Simulation summary

Formula  Space group  Theory  Result  observed
orthorhombic C₁₀H₁₀N₂  Fdd2  r²SCAN+rVV10 shifted to the HSE06 gap  onset of direct absorption at 1 per μm 4.19 eV; theoretical onset above band gap 0.21 eV; onset of direct absorption at 10 per μm 4.24 eV; direct absorption at 589 nm 0.00 per μm; efficiency of an ideal solar cell 0.5 μm thick by direct absorption 0.0 %  -
orthorhombic MgCoIn₄  Pmma  DFT-r2SCAN  largest spin moment within a sphere 0.34 μB  -
hexagonal Ca₅Ag₃  P6₃/mcm  DFT-r2SCAN  interband ε2 (0.5 eV) 77; interband ε2 (0.75 eV) 47; interband ε2 (1 eV) 39; interband ε2 (1.25 eV) 26; interband ε2 (1.5 eV) 14; interband ε2 (2 eV) 5.4  -
triclinic Cu₁₃Ge₂  P1̄  DFT-r2SCAN  shear modulus 45.6 GPa; Young's modulus 124 GPa; Poisson ratio 0.36; density 8.99 g/cm³; hydrostatic bulk modulus 150 GPa; universal anisotropy index 2.0  -
C5H10F2N2  C2/c  r²SCAN+rVV10  mean Bader basin volume (C) 7.2 Å³; mean Bader basin volume (H) 6.5 Å³; mean Bader basin volume (N) 11.2 Å³; mean Bader basin volume (F) 14.3 Å³  -
Na2Ni(SeO3)2  P-3  DFT-HSE06  theoretical band gap 5.10 eV  -
tetragonal BaSrNb₄O₁₂ (SBN50)  P4/mmm  DFT-HSE06  theoretical band gap with spin-orbit coupling 2.72 eV  Ba0.5Sr0.5Nb2O6 (alloy, P4bm): band gap = 3.4 eV (indirect, with tail to 2.6 eV, photoelectrolysis quantum efficiency)
rhombohedral Mg₂InVO₆  R3  DFT-HSE06  theoretical least direct gap 3.34 eV; theoretical band gap with spin-orbit coupling 3.28 eV  -
hexagonal Mg₄IrPdIn₂  P6̄m2  DFT-r2SCAN  interband ε2 (3 eV) 10; interband ε2 (5 eV) 5.1  -
CaRuO3  Pnma  DFT-r2SCAN  mean Bader basin volume (Ca) 11.0 Å³; mean Bader basin volume (Ru) 10.6 Å³; mean Bader basin volume (O) 11.7 Å³  -
trigonal NiRhAsO₆  P3̄1c  r²SCAN+U  bulk modulus 163 GPa  -
orthorhombic MnIr₄Al₃  Pmmm  DFT-r2SCAN  elastic constant (C44) 88.9 GPa; elastic constant (C55) 148 GPa; elastic constant (C66) 150 GPa  -